Computed values

amorphous Ga-Zn mixed oxide with a molar Ga-to-Zn ratio of 5:1, O atom (bonded to 3 Ga; 2.72 Å from the defect) at interstitial H (charge -1; as H on metal; nearest metals Zn at 1.7 Å, Ga at 1.7 Å, Zn at 2.8 Å, Ga at 3.1 Å and Ga at 3.1 Å) / r²SCAN (remark: not checked against measurements; a learned potential made the glass; usually not the lowest form at this charge; without the cell's charged background, about 0.2 eV higher per unit of positive charge; with the core hole its sign may differ) / initial-state ΔBE(O 1s) vs. the O mean in the defect-free film -0.39 eV / initial-state chemical shift of the O 1s XPS binding energy from the same atom's defect-free value -0.10 eV
In2O3 (amorphous), O atom (bonded to 4 In; to 3 In without the defect; 3.76 Å from the defect) at interstitial H (charge -1; as a hydroxyl; nearest metals In at 2.5 Å, In at 2.6 Å, In at 2.7 Å, In at 2.8 Å and In at 2.9 Å) / r²SCAN (remark: not checked against measurements; a learned potential made the glass; it may ionize in a larger cell; metals trap two of the electrons, and in HSE06 such forms are almost never as stable as charge +1; includes a lasting rearrangement of the glass; without the cell's charged background, about 0.2 eV higher per unit of positive charge; with the core hole its sign may differ) / initial-state ΔBE(O 1s) vs. the O mean in the defect-free film 0.24 eV / initial-state chemical shift of the O 1s XPS binding energy from the same atom's defect-free value 0.44 eV
amorphous Ga-Zn mixed oxide with a molar Ga-to-Zn ratio of 2:1, O atom (neighbours Zn at 1.90 Å (which has 4 O), Zn at 1.92 Å (4 O), Zn at 2.02 Å (5 O), Zn at 2.16 Å (5 O); 3.2 Å from the defect) at interstitial H (charge -1; as H on metal; nearest metals Zn at 1.7 Å, Ga at 1.7 Å, Ga at 3.2 Å, Ga at 3.3 Å and Ga at 3.4 Å) / r²SCAN (remark: not checked against measurements; a learned potential made the glass; usually not the lowest form at this charge; includes a lasting rearrangement of the glass; without the cell's charged background, about 0.2 eV higher per unit of positive charge; with the core hole its sign may differ) / initial-state ΔBE(O 1s) vs. the O mean in the defect-free film -0.35 eV / initial-state chemical shift of the O 1s XPS binding energy from the same atom's defect-free value -0.72 eV
amorphous mixed oxide of indium, gallium and zinc in the atomic proportions 1:4:1, O atom (bonded to 1 In, 2 Ga and 1 Zn; 3.05 Å from the defect) at an O vacancy holding one H (charge +1; as H on metal; the missing O was bonded to 1 In and 3 Ga; nearest metals Ga at 1.9 Å, Ga at 2.1 Å, Ga at 2.5 Å, In at 2.5 Å and Ga at 3.2 Å) / r²SCAN (remark: not checked against measurements; a learned potential made the glass; without the cell's charged background, about 0.2 eV higher per unit of positive charge; with the core hole its sign may differ) / initial-state ΔBE(O 1s) vs. the O mean in the defect-free film 0.15 eV / initial-state chemical shift of the O 1s XPS binding energy from the same atom's defect-free value 0.04 eV